Simulation summary

| Compound | System | Functional | Nuclear quadrupole coupling constant (NQCC) of gallium-69 [MHz] | EFG asymmetry parameter η | Site spin magnetisation (Voronoi-cell integration) [electrons] | net s-electron spin within the atom's projector augmented-wave sphere [electrons] | Atomic p spin population ρ$_{p}$ (PAW sphere) [electrons] |
|---|---|---|---|---|---|---|---|
| α-GaN | Mn–O complex (Mn$_{\mathrm{Ga}}$–O$_{\mathrm{N}}$), charge +1, spin 2, about Cs symmetry, nucleus: Ga with 4 N at 1.94 to 1.97 Å, 3.18 Å from the atom with the most spin, mean of 2 alike | DFT-HSE06 | 8.12 | 0.67 | 0.009 | 0.004 | 0.007 |